First-principles data

[r²SCAN+SOC] Rb2LaBiTe2S2 (P2/m) (remark: doubtful: the cell and its end members may not have kept one structure): excess enthalpy over a mechanical mixture of P2/m Rb2LaBiTe4 and P2/m Rb2LaBiS4 = 38.22 meV per atom